First-principles data

Q: What does mBEEF give for Hg4SSeTe2 in Amm2, No. 38?
A: The V/N is 31 Å³/atom.

Task: estimate the MN15-L result for Pb2HgSn3Se6 in C2/m, No. 12.
Answer: calculated smallest direct gap 0.450 eV

Q: What does r²SCAN+rVV10 give for W4Se3STe4 in Pm, No. 6?
A: The average electron effective mass is 0.77 m_0.

Task: estimate the DFT-r2SCAN result for Y4SeO3F4 in I4mm, No. 107.
Answer: average electron effective mass 0.48 m_0